DFT results

- Zr3Si2/Ge(111): r²SCAN with HSE06 band edges Schottky barrier to the conduction band 0.79 eV, Schottky barrier to the valence band -0.14 eV
- B in place of Ge or Si at the interface of NiSi0.5Ge0.5(10-1) on Si0.5Ge0.5(111), 0.94×10¹⁴ per cm²: r2SCAN (remark: the Fermi level reaches a band edge; an idealized interface; this method failed its lab check) electron Schottky barrier height shift, doped minus undoped 0.24 eV
- P63mc CdSe(10-10) on top of Pnma Cs2S(101): r²SCAN+rVV10 ideal work of separation 0.39 J/m2, closest atomic contact across the interface 2.42 Å, dipole-induced potential shift at the interface 1.88 eV
- BaSi6 on AlGaN2(10-10): r²SCAN with HSE06 band edges (remark: this method failed its lab check) Schottky barrier to the conduction band 1.00 eV, Schottky barrier to the valence band 3.18 eV
- Pnma ZrPtGe(100) on R-3m LiPb(10-11): r²SCAN+rVV10 ideal work of separation 2.49 J/m2, closest atomic contact across the interface 2.87 Å, contact potential -0.44 eV
- KNb0.75Ta0.25O3–LaSc0.5Ga0.5O3 heterointerface, coherently strained to (001)-oriented KNb0.75Ta0.25O3: a dielectric-dependent hybrid + SOC valence-band offset (KNb0.75Ta0.25O3 minus LaSc0.5Ga0.5O3) 0.094 eV, theoretical bandgap of KNb0.75Ta0.25O3 3.019 eV, theoretical bandgap of LaSc0.5Ga0.5O3 6.514 eV
- Lu3Si5/ZnTe(001): r2SCAN interfacial energy 0.24 J/m2
- Ni on a-Al2O3: r²SCAN with HSE06 band edges (remark: a learned potential made the glass; doubtful) Schottky barrier to the valence band 3.826 eV
- OsB2(110) (ruthenium diboride type)–CuZn(110) interface: r²SCAN+rVV10 ideal work of separation 3.04 J/m2, work of adhesion W_ad (at most 2γ_metal) 3.04 J/m2, angle of contact 28 deg, interfacial spacing d 1.75 Å
- ScH2/AlN(0001): r²SCAN with HSE06 band edges (remark: this method failed its lab check) Schottky barrier to the conduction band 1.29 eV, Schottky barrier to the valence band 4.32 eV
- Cmm2 V2MoO8(010) on Cmc21 Ca3Ti2O7(100): r²SCAN+rVV10 ideal work of separation 2.16 J/m2, closest atomic contact across the interface 1.93 Å, dipole-induced potential shift at the interface 4.47 eV
- Er5Si3/Si(111), with As segregation: r2SCAN interfacial energy 0.04 J/m2
- Sn(101)/1L-MoTe2: r²SCAN+rVV10 with HSE06 band edges (remark: this method failed a lab check: a barrier's change between two contacts, against spectra) Schottky barrier to the conduction band 0.517 eV, Schottky barrier to the valence band 0.859 eV
- ZrO2-terminated BaZrO3(001) (cubic perovskite type)–RuAl(110) interface: r²SCAN+rVV10 interfacial spacing d 2.17 Å
- P-4m2 InGaP2(112) [zincblende (110)] covered by Pn-3m SiC2N4(110): r²SCAN+rVV10 with HSE06 band edges valence-band offset (SiC2N4 minus InGaP2) -1.78 eV, conduction-band offset (SiC2N4 minus InGaP2) 2.00 eV
- Na on ZnSe(001): r²SCAN with HSE06 band edges (remark: this method failed a lab check: a barrier's change between two contacts on one III–V crystal; this method failed a lab check: a barrier's change between two nitrides or other such compounds on Si or Ge) Schottky barrier to the conduction band 0.01 eV, Schottky barrier to the valence band 2.28 eV